First-principles data

| Formula | Symmetry | System | Functional | Remark | Result |
|---|---|---|---|---|---|
| rock-salt magnesia | - | complex of a Li dopant on a Mg site and a Li dopant on a Mg site (Li_Mg–Li_Mg), charge 0, spin 1, about D2h symmetry, nucleus: O with 6 Mg at 2.10 to 2.17 Å, 2.77 Å from the atom with the most spin, mean of 2 alike | PBEsol on HSE06 geometries | HSE06, which gave the structure, may spread the hole too far; not a gapped ground state in this method | isotropic ¹⁷O HFCC -2.95 MHz; anisotropic ¹⁷O hyperfine coupling constant b (A∥ = a + 2b) -7.24 MHz; nuclear quadrupole coupling constant of ¹⁷O -1.50 MHz; integrated spin magnetization in the atom's Voronoi volume 0.097 electrons |
| monoclinic ZrO2 | P21/c | Mg on Zr's site next to Ta on Zr's site, charge -2, spin 1/2, about C1 symmetry, nucleus: O with 1 Zr at 1.98 Å, 1 Ta at 2.00 Å and 1 Mg at 2.16 Å, 2.0 Å from the atom with the most spin | r2SCAN on HSE06 geometries | in a test radical the isotropic part was over 25% off the all-electron value | isotropic ¹⁷O HFCC 2.58 MHz; anisotropic ¹⁷O hyperfine coupling constant b (A∥ = a + 2b) -1.90 MHz |